substitutional point defect Hf_N in an unsupported h-BN monolayer
functional: r2SCAN+rVV10
remark: the same atoms are lower as another defect; depends on the cell's size; a lower bound, as the guest's own compounds aren't counted; not checked against measurements
neutral defect formation energy under B-rich conditions, with μ_Hf referenced to hcp Hf: 8.13 eV
neutral defect formation energy under N-rich conditions, with μ_Hf referenced to hcp Hf: 10.82 eV